Simulation summary

* CuSO₄, Cl(O) (1-fold site) in a sheet, substitution level 1/16: SOGGA (remark: not the ground state) net spin moment of the cell 3 μB, largest spin moment on one atom 0.533 μB
* Na2Pb25Se27 (Immm), close pair: CHGNet 0.3.0 (machine-learned potential) interaction energy of the pair (negative for attraction) 0.053 eV
* Zr₂NbSi₂ (P4/mbm, tetragonal): r²SCAN density of states within about 0.4 eV of the Fermi level 0.454 states/eV per atom, shear modulus (Hill average) 111.2 GPa, Young's modulus (Hill average) 270.5 GPa, elastic constant C11 319.3 GPa, elastic constant C12 85.76 GPa, elastic constant C13 96.91 GPa
* NaLi₂LaP₂ (P3̄m1, trigonal): r²SCAN volume 19.2 Å³/atom
* SnZrCl₆ (R3̄, rhombohedral), Vac(Sn)×, 32-atom supercell, referenced to the pure elements: LDA (remark: doubtful: it includes the strain energy of another functional's geometry) formation energy 3.56 eV
* SnSi₃C (Cm, monoclinic), Vac(Si)× (site 4 of 6), 30-atom supercell, referenced to the pure elements: PBEsol (remark: doubtful: this method may have relaxed the cell to another structure than the given one) formation energy -1.16 eV
* ScZrIn (I4mm), (100) surface, 4.9 Å film: r2SCAN+D3(BJ) density of states within about 0.2 eV of the Fermi level 1.292 states/eV per atom
* VMo₂CrN₄ (P3m1, trigonal), (112̄0)-oriented surface, thickness t = 5.5 Å: r²SCAN surface energy 2.70 J/m2
* NaLiS₂ (I4̄m2, tetragonal): HSE06 calculated band gap 2.51 eV
* TaNb₂Mo₃ (Pmma, orthorhombic), Nb(Ta)×, 24 atoms per supercell: r²SCAN density of states within about 0.4 eV of the Fermi level 0.716 states/eV per atom
* FeCuO3 (R-3), neutral Cu-on-Fe antisite, 40-atom cell: r²SCAN (remark: not the ground state) mean outward shift of the defect site's first shell of neighbours 0.110 Å, largest shift of a host atom 0.212 Å
* Ca₃Pd₂Au, (110)-oriented slab, thickness ≈ 7 Å, Cu substituted for the outermost Au: PBEsol density of states within about 0.2 eV of the Fermi level 0.339 states/eV per atom
* Ba3Au2Ge4 (C2/m), (110) surface, 8.3 Å film: HSE06 density of states within about 0.2 eV of the Fermi level 0.401 states/eV per atom
* Sc₄AgAl₃ (Pmmm, orthorhombic), Sc(Al)× (site 1 of 2), 32 atoms per supercell: HSE06 density of states within about 0.4 eV of the Fermi level 0.589 states/eV per atom
* WMo₂Cr (P4mm, tetragonal): PBEsol elastic constant C13 183.0 GPa, elastic constant C33 507.8 GPa, elastic constant C44 104.5 GPa, Poisson's ratio (Hill average) 0.309, longitudinal speed of sound in a polycrystal 6.079 km/s, transverse speed of sound in a polycrystal 3.194 km/s
* Cs₂RbMnO₄ (Imm2, orthorhombic), (100)-oriented surface, thickness t = 6.3 Å: r2SCAN+rVV10 ionization potential 2.81 eV
* Na₂PbGeSe₄ (Cm, monoclinic), Pb(Se)× (site 2 of 3), 32-atom supercell, referenced to the pure elements: PBEsol formation energy 2.19 eV
* Hf₅AlSn₂ (C2/c, monoclinic): r²SCAN lattice constant a 12.34 Å, lattice constant b 11.03 Å, lattice constant c 5.518 Å
* AsP₃ (R3m, rhombohedral), Vac(P)× (site 3 of 3), 64 atoms per supercell: BEEF-vdW density of states within about 0.4 eV of the Fermi level 0.148 states/eV per atom
* Be2Zn5S4Se3 (R3m), neutral Zn interstitial, 56-atom cell: PBEsol calculated widest gap near the Fermi level 0.570 eV, calculated gap between filled and empty levels 0.000 eV
* SrNbIr (P4/nmm, tetragonal), (100)-oriented surface, thickness t = 9.1 Å: PBEsol density of states within about 0.2 eV of the Fermi level 1.178 states/eV per atom
* CrPd₃Au₂ (P2/m, monoclinic), vanadium-on-Cr substitution, substitution level 1/4: PBEsol density of states within about 0.4 eV of the Fermi level 0.857 states/eV per atom, spin polarisation near the Fermi level 0.93 %, net spin moment of the cell 2.088 μB, largest spin moment on one atom 3.254 μB
* Zr4I4BrCl3 (P1): r2SCAN+D3(BJ)-ATM volume 29.1 Å³/atom
* Nb5CrMn4 (P4/mmm), (101) surface, 11.9 Å film: PBEsol density of states within about 0.2 eV of the Fermi level 0.761 states/eV per atom, spin polarisation near the Fermi level 0.34 %, largest spin moment on one atom 3.587 μB
* As₂Se₃ (P3̄m1, trigonal), two-dimensional crystal, N = 3 layers: HSE06+D3 calculated smallest direct gap 1.106 eV, hole mass (harmonic mean over directions) 0.494 m_e [experimental value: bulk As2Se3 (phase not stated): smallest direct gap 2.0 eV (single crystal, 300 K, optical absorption)]
* Al₆AsSb₅ (C2, monoclinic), (100)-oriented surface, thickness t = 6.4 Å: TPSS (remark: doubtful: it includes the strain energy of another functional's geometry) surface energy 0.59 J/m2
* HfNiP (Pnma, orthorhombic): rev-vdW-DF2 density of states within about 0.4 eV of the Fermi level 0.492 states/eV per atom
* ScInSnF₆ (P3, trigonal), two-dimensional crystal, N = 2 layers: HSE06 (remark: doubtful) ionization potential 8.03 eV
* CaZnAsCl (R3̄m, rhombohedral), two-dimensional crystal, N = 2 layers: r2SCAN+D4 electron effective mass 0.11 m_e
* Mg₃HfAu₄ (P4/mmm, tetragonal), (110)-oriented surface, thickness t = 6.9 Å: r²SCAN mean distance to the nearest neighbour 2.794 Å, distance between the film's outermost nuclei 4.735 Å, shortest distance between two atoms 2.731 Å
* Mn₃Fe₄ (C2/m, monoclinic), (110)-oriented surface, thickness t = 11.4 Å: PBEsol (remark: doubtful) mean distance to the nearest neighbour 2.349 Å, distance between the film's outermost nuclei 10.71 Å, shortest distance between two atoms 2.288 Å
* PtCuPS₂ (Cmc2₁, orthorhombic), Arᵢ×, 30-atom supercell, referenced to the pure elements: PET-OMAD-S (machine-learned potential) formation energy 4.90 eV